DFT results

1. OH-terminated α-cristobalite SiO₂(101) with 4.9 single Si-OH groups per nm², band of the O-H stretch of weakly hydrogen-bonded OH bonded to Si (the higher in wavenumber of 2 such; one mode per cell) at the reacting site before the step O-HfCl3* + NH3 → O-HfCl2(NH2)* + HCl (earlier: HfCl4 binds at O-H and loses Cl as HCl), cell covering 1.6 square nanometres: rev-vdW-DF2 mean bond length ⟨r⟩ of the stretching bonds 0.974 angstrom